Computed values

At the MS-B86bl level, the (100) surface of Fe2RhAu (I4/mmm) (5.7 Å film) shows a net moment of 1.8 μB/atom.